At the GGA-PBEsol level, a neutral Si vacancy defect in tetragonal Ti5GaSi2 (No. 140) (32-atom supercell, elemental reference states) shows a formation enthalpy of 3.42 eV.
According to OFR2, a neutral Zn vacancy defect in tetragonal SrPd2ZnGa (No. 119) (25-atom supercell, elemental reference states) (remark: doubtful: it includes the strain energy of another functional's geometry) has a formation enthalpy of 1.35 eV.
According to r2SCAN meta-GGA, neutral O in an interstitial position in tetragonal Y2ZrN3 (No. 139) (30-atom supercell, elemental reference states) has a formation enthalpy of -1.62 eV.
According to r2SCAN meta-GGA, a neutral Al vacancy defect (site 1 of 3) in monoclinic CoPtNi3Al3 (No. 6) (24-atom supercell, elemental reference states) has a formation enthalpy of 2.81 eV.